With r2SCAN, we obtain for TlCuTiS$_{3}$ (space group Cmcm, orthorhombic) a calculated density of 5.69 g/cm^3, an E$_{compound}$ − E$_{competing}$ phases of 12 meV atom⁻¹ and a cohesive energy (E$_{coh}$) of 4.23 eV per atom.